Computed values

Q: What does DFT-PBEsol give for SnAuIn$_{3}$ (space group No. 8) (+2.4% biaxial strain in the (001) plane, other dimensions held)?
A: The mean distance to the nearest neighbour is 3.037 Å, the shortest distance from Sn to its first shell of neighbours is 3.139 Å and the longest distance from Sn to its first shell of neighbours is 3.581 Å.

Q: What does DFT-PBE give for thortveitite-type Mg2As2O7 (space group C2/m) (+2% uniaxial strain along [100], other dimensions held)?
A: The mean distance to the nearest neighbour is 1.781 Å, the shortest distance from As to its first shell of neighbours is 1.706 Å and the longest distance from As to its first shell of neighbours is 1.748 Å.

Q: What does DFT-PBEsol give for ordered Hf$_{0.25}$Zr$_{0.75}$O$_{2}$ (space group No. 25) (+2% biaxial strain in the (100) plane, other dimensions held)?
A: The mean distance to the nearest neighbour is 2.069 Å, the shortest distance from Zr to its first shell of neighbours is 2.067 Å and the longest distance from Zr to its first shell of neighbours is 2.090 Å.

Q: What does DFT-PBEsol give for In$_{6}$HgAg (space group No. 187) (-1.5% biaxial strain in the (0001) plane, other dimensions held)?
A: The mean distance to the nearest neighbour is 3.164 Å, the shortest distance from Hg to its first shell of neighbours is 3.183 Å and the longest distance from Hg to its first shell of neighbours is 3.216 Å.

Q: What does DFT-PBEsol give for Bi$_{3}$Sb (space group No. 160) (+1.5% biaxial strain in the (0001) plane, other dimensions held)?
A: The mean distance to the nearest neighbour is 3.061 Å, the shortest distance from Sb to its first shell of neighbours is 3.035 Å and the longest distance from Sb to its first shell of neighbours is 3.423 Å.

Q: What does DFT-PBE give for GaCuC$_{2}$O$_{6}$ (space group No. 148) (on the lattice of CuInC2O6)?
A: The mean distance to the nearest neighbour is 1.494 Å and the mean distance from the Ga site to its 6 nearest neighbours is 2.061 Å.

Q: What does DFT-PBEsol give for Ni2GeSi (space group P21) (+1% biaxial strain in the (001) plane, other dimensions held)?
A: The mean distance to the nearest neighbour is 2.374 Å, the shortest distance from Si to its first shell of neighbours is 2.345 Å and the longest distance from Si to its first shell of neighbours is 2.906 Å.

Q: What does DFT-PBEsol give for Al$_{2}$IrMn (space group No. 123) (on the lattice of MnNiAl2)?
A: The mean distance to the nearest neighbour is 2.488 Å and the mean distance from the Ir site to its 8 nearest neighbours is 2.488 Å.

Task: estimate the DFT-PBEsol result for Sc$_{3}$InO$_{6}$ (space group No. 8) (on the lattice of InGa3O6).
Answer: mean distance to the nearest neighbour 1.956 Å and mean distance from the Sc site to its first shell of neighbours 1.993 Å

Q: What does DFT-PBE give for ordered Ge$_{2.5}$Si$_{0.5}$N$_{4}$ (space group No. 82) (+4.5% shear strain between [100] and [001])?
A: The mean distance to the nearest neighbour is 1.816 Å, the shortest distance from Ge to its first shell of neighbours is 1.836 Å and the longest distance from Ge to its first shell of neighbours is 1.898 Å.

Q: What does DFT-PBE give for TiGeO$_{4}$ (space group No. 113) (on the lattice of SnGeO4)?
A: The mean distance to the nearest neighbour is 1.972 Å and the mean distance from the Ti site to its 6 nearest neighbours is 2.025 Å.

Q: What does DFT-r2SCAN give for ordered Hf$_{0.25}$Zr$_{0.5}$Ti$_{0.25}$O$_{2}$ (space group No. 21) (+3% biaxial strain in the (001) plane, other dimensions held)?
A: The mean distance to the nearest neighbour is 2.051 Å, the shortest distance from Ti to its first shell of neighbours is 2.005 Å and the longest distance from Ti to its first shell of neighbours is 2.065 Å.